First-principles data

The reaction O-H* + WF6 → O-WF5* + HF (first ligand exchange) on α-cristobalite SiO2(101) surface with OSiMe3 and OH densities of 2.4 and 2.4 nm⁻² (1.63 nm² cell) was studied in transition-state theory on HSE06-D3(BJ)//r2SCAN+rVV10 (remark: r2SCAN+rVV10 missed its lab check on barriers), where its log10 of the rate of crossing the barrier in s⁻¹ (from the gas at 1 Torr, per free site, 100 °C) equals -9.6, its log10 of the rate of crossing the barrier in s⁻¹ (from the gas at 1 Torr, per free site, 200 °C) equals -7.5, its log10 of the rate of crossing the barrier in s⁻¹ (from the gas at 1 Torr, per free site, 300 °C) equals -6.1, its log10 of the rate of crossing the barrier in s⁻¹ (from the gas at 1 Torr, per free site, 400 °C) equals -5.1, its log10 of the rate constant of crossing the barrier in s⁻¹ (from the adsorbed state, 100 °C) equals -2.8 and its log10 of the rate constant of crossing the barrier in s⁻¹ (from the adsorbed state, 200 °C) equals 0.2.